Computed values

At the r2SCAN level, LaRh3CuP (space group P-6m2) shows a crystallographic density D_x of 9.18 g/cm3, an energy of cohesion of 5.35 eV/atom and an electronic DOS g(E_F) of 0.547 per eV per atom.
According to PBE, triclinic InNa3O3 (space group P-1) has a crystallographic density D_x of 3.55 g/cm3, an energy above the convex hull of competing phases of 57 meV atom⁻¹ and an energy of cohesion of 3.54 eV/atom.
At the rev-vdW-DF2 level, monoclinic PaTlOBr4 (space group C2/m) shows a crystallographic density D_x of 5.95 g/cm3 and an energy above the convex hull of competing phases of -22 meV atom⁻¹.
At the r2SCAN level, cubic Zn4LuLa (space group F-43m) shows a crystallographic density D_x of 8.24 g/cm3, an energy above the convex hull of competing phases of 79 meV atom⁻¹, an energy of cohesion of 2.69 eV/atom and an electronic DOS g(E_F) of 0.51 per eV per atom.
According to r2SCAN, trigonal V2TiC3 (space group P-3m1) has a crystallographic density D_x of 5.54 g/cm3, an energy above the convex hull of competing phases of 42 meV atom⁻¹, an energy of cohesion of 6.83 eV/atom and an electronic DOS g(E_F) of 0.42 per eV per atom.
According to r2SCAN, hexagonal gadolinium trichloride (space group P6_3/mmc) has a crystallographic density D_x of 4.83 g/cm3, an energy above the convex hull of competing phases of 233 meV atom⁻¹ and an energy of cohesion of 4.35 eV/atom. Experiment gives GdCl3 (hexagonal, P63/m) a density of 4.52 g/cm³ (273 K).
According to r2SCAN, orthorhombic cobalt ditelluride (space group Pnnm) has a crystallographic density D_x of 7.77 g/cm3, an energy above the convex hull of competing phases of -34 meV atom⁻¹, an energy of cohesion of 3.26 eV/atom and an electronic DOS g(E_F) of 0.25 per eV per atom. Measurements on CoTe2 (Pnnm) find a density of 8 g/cm³ (marcasite, from X-ray cell) and a cohesive energy of 3.1 eV per atom (marcasite, atomization enthalpy at 298 K, emf cell).
At the r2SCAN level, La3MnSi6 (space group Cmcm) shows a crystallographic density D_x of 5.09 g/cm3, an energy above the convex hull of competing phases of 5 meV atom⁻¹, an energy of cohesion of 4.98 eV/atom and an electronic DOS g(E_F) of 0.46 per eV per atom.
According to r2SCAN, cubic Co4ZnO8 (space group F-43m) has a crystallographic density D_x of 5.59 g/cm3, an energy above the convex hull of competing phases of 46 meV atom⁻¹, an energy of cohesion of 4.59 eV/atom and an electronic DOS g(E_F) of 0.70 per eV per atom.
According to r2SCAN, tetragonal CuMn4V5 (space group P4/mmm) has a crystallographic density D_x of 6.76 g/cm3, an energy above the convex hull of competing phases of 70 meV atom⁻¹, an energy of cohesion of 4.13 eV/atom and an electronic DOS g(E_F) of 0.61 per eV per atom.
According to r2SCAN, rhombohedral La3S3Cl (space group R3c) has a crystallographic density D_x of 5.23 g/cm3, an energy above the convex hull of competing phases of 132 meV atom⁻¹, an energy of cohesion of 5.53 eV/atom and an electronic DOS g(E_F) of 0.75 per eV per atom.
At the r2SCAN level, rhombohedral W8B2C7 (space group R-3m) shows a crystallographic density D_x of 15.05 g/cm3, an energy above the convex hull of competing phases of 23 meV atom⁻¹, an energy of cohesion of 7.80 eV/atom and an electronic DOS g(E_F) of 0.13 per eV per atom.